Ti6IrN [P-1] by r2SCAN meta-GGA => Vzz(N) -1.48 ×10²¹ V/m², EFG asymmetry parameter η at the N site 0.56, N quadrupolar coupling magnitude 0.730 MHz, maximum nitrogen nuclear quadrupole resonance (NQR) frequency 0.650 MHz
MnRhPdIn [I-4m2] by r2SCAN meta-GGA => dNN(Mn–Pd) 2.74 Å, dNN(Mn–Rh) 2.74 Å, dNN(Rh–In) 2.74 Å
Sr2CdAs2 [Cmc21] by r²SCAN+rVV10 shifted to the HSE06 gap => refractive index at 589 nm for light polarized along a 3.59, nb(589 nm) 3.63, refractive index along the c axis at 589 nm 3.47
Au5Zn3 [Cmmm] by r2SCAN meta-GGA => 11 component of the elastic stiffness tensor in Voigt notation 159 GPa, 12 component of the elastic stiffness tensor in Voigt notation 137 GPa, 13 component of the elastic stiffness tensor in Voigt notation 117 GPa, 22 component of the elastic stiffness tensor in Voigt notation 167 GPa, 23 component of the elastic stiffness tensor in Voigt notation 117 GPa, 33 component of the elastic stiffness tensor in Voigt notation 169 GPa
Ca6Te5Se [C2/m] by HSE06 hybrid DFT => theoretical min. direct gap 3.02 eV, theoretical band gap with SOC 2.05 eV, theoretical minimum direct band gap with spin-orbit coupling 2.86 eV
LaPd2Cu3 [P6/mmm] by r2SCAN meta-GGA => free-carrier plasma energy without interband screening 3.54 eV, lowest unscreened intraband plasma energy over electric-field directions 3.31 eV, lowest plasmon energy 7.08 eV, plasmonic quality factor −ε1/ε2 at 633 nm 0.24, solar absorptance αs (opaque) 36 %, T_vis of a 10 nm film 28 %
SrIrGa2 [Cmcm] by r2SCAN meta-GGA => mean atoms-in-molecules (AIM) basin volume for Sr 19.6 Å3, mean atoms-in-molecules (AIM) basin volume for Ir 26.5 Å3, mean atoms-in-molecules (AIM) basin volume for Ga 19.9 Å3
LaRh3Ge2 [Imma] by r2SCAN meta-GGA => ΔHf -0.91 eV/atom